Simulation summary

HSE06 ΔSCF on r2SCAN+rVV10 geometries predicts that a C atom (in CH3S; bonded to 3 H and S) of reacted MeSH (split into CH3S (on Hf) and H (on O)) on pristine (-111) facet of m-HfO2 (surface coverage 0.76 nm⁻²) (remark: not checked against measurements; other products may be lower) has a core-level C 1s binding-energy shift (relative to C bonded to 3 H and S in gaseous MeSH) of -1.44 eV.
TASK gives the V_N + 2H defect close to the interface of Si3N4 on the polar faces of GaN (Si3N4/GaN interface 2, nitrogen-polar (000-1) orientation of the GaN, 6.0 Å into the GaN) (remark: one site in one model; its depth differs with its charge; the same calculation in HSE06 missed its lab check) an ε(+3/+1) − E_VBM, GaN of 1.30 eV.
r2SCAN-D4//ωB97X-D3(BJ) predicts that the reactant adduct in the vapor-phase ligand-exchange step IrHF5 + BH3 → IrH2F4 + BH2F (2S + 1 = 4) (remark: not checked against measurements; strong spin-orbit coupling is left out) has an enthalpy relative to the separated reactants at 298 K of -89.7 kJ/mol.
hybrid DFT (HSE06) gives a Li interstitial defect neighboring Mn incorporated on the Ga sublattice (Li_i–Mn_Ga) in GaN (charge +1, spin 2, about C1 symmetry, nucleus: Mn with 4 N at 1.91 to 2.13 Å and 1 Li at 2.35 Å, part of the defect and with the most spin) (remark: transition-metal guests' couplings missed their lab check; the orbital term is left out, and may be large) a smallest-magnitude principal value of the ⁵⁵Mn hyperfine tensor of -43.4 MHz, a principal value of A(⁵⁵Mn) with the second-largest magnitude of -87.4 MHz, an A(⁵⁵Mn) principal value of largest magnitude of -120 MHz and a contact hyperfine coupling of manganese-55 arising from core spin polarization of -234 MHz.
HISS predicts that a vacant Zn site neighboring In incorporated on the Zn sublattice (Va_Zn–In_Zn) in ZnO (spin state with total moment 1 μB for defect charge 0 and 0 μB for defect charge -1) (remark: such values missed their lab check) has a reorganisation energy λ for q = 0, starting at the q = -1 equilibrium geometry of 0.92 eV, a S (q = 0, from the q = -1 geometry) of 28, an effective phonon energy at charge 0, 0/-1 configuration coordinate of 28 meV, a reorganisation energy λ for q = -1, starting at the q = 0 equilibrium geometry of 1.08 eV, a S (q = -1, from the q = 0 geometry) of 28 and an effective phonon energy at charge -1, 0/-1 configuration coordinate of 35 meV.
r2SCAN+rVV10 predicts that the reaction Sb(CH3)3(g) → Sb(CH3)2* + CH3* (dissociative adsorption; Sb(CH3)2 goes to the As atom and CH3 to the In atom) at two bonded surface atoms (bare In and bare As) on bare InAs(110) (surface supercell of 1.57 nm²) (remark: this method missed its lab check on barriers; a higher saddle may lie on the way) has an activation energy from the adsorbed state of 1.97 eV, a transition state energy with respect to the isolated reactants of 0.94 eV and a reverse barrier of 1.98 eV.
r2SCAN+rVV10 gives the reaction O-H* + Si(NMe2)4 → O-Si(NMe2)3* + HNMe2 (first ligand exchange) on hydroxylated α-Al2O3 (0001) with a bridging OH density of 15.3 nm⁻² (simulation cell of area 1.37 nm²) (remark: so low a frequency is only rough) a TS imaginary frequency (lower bound) of 158 cm-1.
RPBE//rev-vdW-DF2 gives SiH3N(CH3)2* on N(CH3)2-precovered Ni-terminated δ-Ni2Si(100) (cell axes ordered b < a < c, 3.8 N(CH3)2 per nm²) (A = 1.05 nm²) (remark: the same calculation in rev-vdW-DF2 missed its lab check on clean surfaces; the surface itself rearranges; the layer rearranges into a higher form than its reference, and a lower one may exist; an adsorbed state may be short-lived; it may split as it lands) a change in adsorption energy relative to the clean surface (positive = weaker binding) of 1.57 eV.
r2SCAN+rVV10//rev-vdW-DF2 predicts that CO2* decomposition into CO* and O* on iridium (211) precovered with 7.3 CO nm⁻² (A = 1.09 nm²) (remark: the same calculation in rev-vdW-DF2 missed its lab check on clean surfaces' barriers; the layer rearranges into a lower form than its reference; the layer has a lower arrangement that the search missed; the barrier may be too high, as the path starts above the reactants' lowest state; counts from the reactant's rearranged layer) has an E_TS − E_IS, with the adsorbed reactant as initial state of 1.03 eV.
rev-vdW-DF2 gives the reaction RuCl2(CO)3* → RuCl(CO)3* + Cl* on Al/Ru-terminated RuAl(110) (remark: the barrier may be too low, as DFT didn't follow the whole path; it probably has a faster way to split) a d_TS(Ru-Cl), breaking bond of 3.21 Å, a rigid-slab imaginary frequency at the first-order saddle point, given as a positive number of 55 cm-1, a net Bader charge on the adsorbate in the activated complex of -2.53 e and a zero-point energy correction to the forward activation energy of -0.02 eV.
HSE06 on r2SCAN geometries gives an O atom (bonded to 2 Ga and 1 Zn at 1.86 to 1.93 Å) in amorphous phase of InGaZnO4 (3 K/ps quench) (no defects, quench #6) (remark: such values missed their lab check; a learned potential made the glass) a C_Q(¹⁷O) of 5.40 MHz.
DFT (PBEsol) predicts that the symmetric [1-100]-tilt grain boundary on (11-21) in hcp Ti (tension along z (GB normal) at 0 K, ε_xx = ε_yy = 0, 36-site bicrystal, min. width 5.1 Å, inter-GB distance 13 Å, ENCUT = 450 eV, ε_zz referred to the pure bicrystal length, σ_zz > 0 for tension) (remark: a lower structure of the boundary may exist; the cell's two boundaries interact) has a normal stress σ at a strain of 30% of 18.3 GPa and a normal stress σ at a strain of 33% of 18.8 GPa.
rev-vdW-DF2//r2SCAN+rVV10 predicts that the ligand transfer O* + CF4 → O-CF3* + F*, which hands F to a top Mg atom (originally bonded to 5 O) on clean MgO(100) slab (cell area 1.41 nm²) (remark: not checked against measurements) has an adsorption energy of the reactant in the initial state, negative when bound of -0.16 eV and an E(product) − E(separated reactants) of -0.47 eV.
DFT (r2SCAN) gives an O atom (bonded to 2 Ga and 1 Zn; 2.91 Å from the defect) at an O vacancy (charge +2; the missing O was bonded to 2 Ga and 1 Zn; nearest metals Ga at 2.0 Å, Zn at 2.5 Å, Zn at 3.1 Å, Ga at 3.2 Å and Zn at 3.4 Å) in amorphous 1:3:6 indium-gallium-zinc oxide (remark: such values missed their lab check; a learned potential made the glass; includes a lasting rearrangement of the glass) a C_Q(¹⁷O) of -3.88 MHz and an EFG tensor asymmetry of 0.58.
PBE0-D3(BJ)//ωB97X-D3(BJ) gives the exchange reaction InCl3(g) + BBr3(g) → InBrCl2(g) + BBr2Cl(g) (remark: not checked against measurements) a H(TS) − ΣH(isolated starting reactants) at 298 K for step 1 of 2 on the singlet path of -23.7 kJ/mol.
harmonic transition-state theory on rev-vdW-DF2 gives the reaction SiH2I2* → SiHI2* + H* on Si-terminated tetragonal MoSi2(112) precovered with 4.0 N(CH3)2 per nm² (1.24 nm² cell) (remark: this method missed its lab check on clean surfaces' barriers) a log10(k_1/s⁻¹), forward step, T = 200 °C of 2.5, a log10(k_1/s⁻¹), forward step, T = 300 °C of 4.1, a log10(k_1/s⁻¹), forward step, T = 400 °C of 5.3 and a common logarithm of the reaction probability per surface collision from the gas phase at 300 °C, layer blocking not included of -9.5.
r2SCAN+rVV10 with HSE06 band edges gives I incorporated on the Se sublattice (I_Se) in 2H-MoSe2 (optimal growth conditions for doping, I at -1.06 eV and Se at -1.13 eV on a chemical-potential scale where the pure elements are 0) (remark: not converged with the cell's size; not checked against measurements) a formation energy in the 0 charge state with the Fermi level at the valence band maximum of 1.98 eV.
hybrid DFT (HSE06) gives Be on Al's site next to Si on Al's site in wurtzite AlN in P63mc (charge +1, spin 1/2, about Cs symmetry, nucleus: Al with 4 N at 1.89 to 1.90 Å, 2.84 Å from the atom with the most spin) (remark: the isotropic part lacks core polarization) a principal ²⁷Al hyperfine coupling of smallest magnitude of 6.19 MHz, an intermediate-magnitude principal value of the ²⁷Al hyperfine tensor of 6.20 MHz and an aluminum-27 A-tensor principal value with the largest magnitude of 7.41 MHz.
r2SCAN on r2SCAN+rVV10 geometries predicts that a surface Ge atom (bonded to 3 Ge, and to C of the adsorbate; 0.5 Å below the adsorbate-free surface's top heavy atom; one of 2 alike) beside intact adsorbed thiophene on clean (100) surface of germanium with p(2×2) ordering of buckled dimers (surface coverage 0.78 nm⁻²) has a Bader charge on Ge in the ground state of 0.29 e, a final-state partial charge on Ge from Bader analysis, including the charge of the core hole of -0.03 e and a CLS_max − CLS_min for Ge 3d5/2 over like atoms (initial state) of 0.17 eV.
hybrid DFT (HSE06) predicts that Ca incorporated on the Y sublattice (Ca_Y) in rhombohedral YOF in R-3m has a shortest Ca–F separation, defect charge +2 of 2.21 Å, a distance of the Ca atom from the lattice site, charge +2 of 0.46 Å, a shortest Ca–O separation, defect charge +1 of 2.24 Å and a distance of the Ca atom from the lattice site, charge +1 of 0.37 Å.
LAK on r2SCAN geometries gives an O atom (bonded to 1 In and 2 Ga; 2.60 Å from the defect) at interstitial H (charge -1; as H on metal; nearest metals Ga at 1.5 Å, In at 2.3 Å, Ga at 2.3 Å, Ga at 3.5 Å and Ga at 3.5 Å) in amorphous In-Ga oxide (In:Ga = 1:5) (remark: such values missed their lab check; a learned potential made the glass; usually not the lowest form at this charge; includes a lasting rearrangement of the glass) a C_Q(¹⁷O) of 5.08 MHz.
optB88-vdW//rev-vdW-DF2 gives the reaction CH3CH(CH3)OH* → CH3CH(CH2)OH* + H* on Ru(0001) precovered with 1.3 dmbd per nm² (1.59 nm² cell, dmbd: 2,3-dimethylbutadiene) (remark: the same calculation in rev-vdW-DF2 missed its lab check on clean surfaces' barriers) an E_TS − E_IS, with the adsorbed reactant as initial state of 0.80 eV.
LAK on r2SCAN geometries gives an O atom (bonded to 3 Ga; 2.71 Å from the defect) at interstitial H (charge -1; as H on metal; nearest metals Ga at 1.6 Å, Ga at 2.7 Å, Ga at 3.2 Å, Ga at 3.2 Å and Zn at 3.4 Å) in amorphous Ga-Zn oxide (Ga:Zn = 5:1) (remark: such values missed their lab check; a learned potential made the glass; usually not the lowest form at this charge; includes a lasting rearrangement of the glass) a C_Q(¹⁷O) of 4.99 MHz.
DFT (r2SCAN) predicts that Zn_i in amorphous HfO2 (charge q = +2, average of all cells) (remark: not checked against measurements; a learned potential made the glass) has an E_m for migration 10 Å away from the lowest-energy site of 2.57 eV.